AlHf$_4$P [No. 97]
functional: r2SCAN
remark: metallic, and in good metals electrons carry most of the heat
electronic thermal conductivity by Wiedemann Franz at 300 K: 23 W/(m K)
bulk over shear modulus: 1.48
longitudinal sound speed: 4.82 km/s
transverse sound speed: 2.87 km/s
mean sound speed: 3.18 km/s
Debye temperature: 357 K
minimum lattice thermal conductivity: 0.83 W/(m K)